DFT results

| crystal | space group | case | method | remark | result | experiment |
|---|---|---|---|---|---|---|
| orthorhombic WZr3Te8 | Imm2 | on the lattice of WMo3Te8 | optB88-vdW | - | near-Fermi-level density of states (DOS, window half-width ≈ 0.4 eV) 0.764 states/eV per atom | - |
| AlB2-type yttrium diboride | - | +2% biaxial strain in the (0001) plane | PBE | - | lowest optical phonon frequency at Γ (imaginary shown as negative) 340.9 cm⁻¹ | - |
| IrMn | Cmmm | - | LDA | not the ground state; doubtful: it includes the strain energy of another functional's geometry | formation enthalpy 0.32 eV per atom | - |
| tetragonal Hf2Nb2CrN5 | I4/mmm | - | LDA | - | calculated band gap 0.00 eV | - |
| orthorhombic ordered In0.5Ga0.5Se | I222 | -0.75% biaxial strain in the (001) plane | r2SCAN | - | ΔE vs. the undeformed cell 0.703 meV atom⁻¹; average in-plane stress (σxx + σyy)/2 (tensile > 0) -0.518 GPa | - |
| hcp copper | - | +2.25% biaxial strain in the (10-10) plane, other dimensions held | LDA (VWN) | - | near-Fermi-level density of states (DOS, window half-width ≈ 0.2 eV) 0.333 states/eV per atom; mean Fermi velocity ⟨vF⟩ 9.642 10⁵ m/s | - |
| trigonal ScIn2GaN4 | P3m1 | - | PBEsol | - | calculated lowest direct band-gap energy E_dir 0.812 eV | - |
| rhombohedral Na2TaNbO6 | R3 | +1% biaxial strain in the (0001) plane | PBE | doubtful | directionally averaged hole effective mass (harmonic mean) 3.006 mₑ | - |
| B2 rubidium bromide | - | - | HSE06@PBE | - | calculated band gap 5.17 eV | RbBr (rocksalt, Fm-3m): band gap 7.4 eV |
| KBaZrNbO6 | F-43m | - | HSE06@PBE | - | calculated lowest direct band-gap energy E_dir 4.219 eV | - |
| monoclinic Ti4NbN5 | C2/m | +1% uniaxial strain along [100] | PBE | - | longest Nb–neighbour distance in the first coordination sphere 2.196 Å; mean lateral strain ε_lat -0.285 % | - |
| monoclinic MnSbSe2I | C2/m | spins ferromagnetic | mBJ | - | net magnetic moment μ 1.00 Bohr magnetons per atom | - |
| orthorhombic Sc3NiO6 | Cmc21 | - | PBE+U | - | volume 11.3 Å³/atom | - |
| TiSi | Cmmm | +3% biaxial strain in the (001) plane | r2SCAN | - | volume 14.9 Å³/atom | - |
| Ba3P | P63/mcm | at 4 GPa | LDA | without LO-TO splitting | highest phonon wavenumber at q = 0 (without LO–TO splitting) 278 cm⁻¹ | - |
| cubic Na3CuI4 | P-43m | - | PBE | - | lowest optical phonon frequency at Γ (imaginary shown as negative) 27.64 cm⁻¹; direction-averaged optical dielectric constant 3.172 | - |